Formula & Symmetry & Theory & Result \\
\hline
V$_3$(PO$_4$)$_2$ & C2/m, no. 12 & r2SCAN+U & density 4.27 g/cm³ \\
BaNb$_2$Co$_2$As$_4$ & P$\bar{6}$m2, no. 187 & r2SCAN & density 6.51 g/cm³; energy above competing phases 150 meV/atom; cohesive energy 4.53 eV/atom; states at Fermi level 0.45 per eV per atom \\